DFT results

According to PBEsol, a (110)-oriented Al1 Co1 Cu1 Ir1 surface (#216) (thickness t = 6.2 Å) has a density of states within about 0.2 eV of the Fermi level of 1.132 states/eV per atom, a spin polarisation near the Fermi level of -60.48 % and a largest spin moment on one atom of 1.350 μB.

According to rev-vdW-DF2, a (100)-oriented Ga2 Ir1 La5 surface (#55) (thickness t = 19.8 Å) has a theoretical band gap of 0.00 eV.

At the r²SCAN+SOC level, a (10-10)-oriented Al3 Cu2 Pt1 Zr3 surface (#189) (thickness t = 22.7 Å) shows a work function of 3.27 eV.

According to r2SCAN, phosphorus-site manganese (MnP) in Ag1 Cu2 P1 S4 (#31) (1/4 substitution) has a lattice constant a of 7.621 Å, a lattice constant b of 6.301 Å, a lattice constant c of 6.192 Å, a mean distance from the doped site to its 4 nearest neighbours of 2.175 Å and a change in volume per atom of 0.656 %.

According to HSE06, a (10-10)-oriented Ba1 Sb1 Tl1 surface (#186) (thickness t = 4.2 Å) has an ionization potential of 3.79 eV.

At the r2SCAN level, a two-dimensional (2D) nanosheet of Co1 I1 Te1 (#59) (thickness of 2 layers) shows a density of states within about 0.2 eV of the Fermi level of 0.324 states/eV per atom.

At the r²SCAN+rVV10 level, Au4 Cu2 Pb1 Te8 Zr1 (#38) shows a density of states within about 0.4 eV of the Fermi level of 0.510 states/eV per atom and an energy of mixing from Au2CuPbTe4 and Au2CuZrTe4 in the I-42m structure of 0.474 meV/atom.

At the HSE06 level, vanadium-site niobium (Nb_V) in O7 Si2 Sr1 V1 (#11) (1/4 substitution) (remark: doubtful: the run may have ended in a false, metastable or unconverged electronic or spin state) shows a theoretical widest gap near the Fermi level of 2.196 eV, a theoretical gap between filled and empty levels of 2.196 eV and a net spin moment of the cell of 2 μB.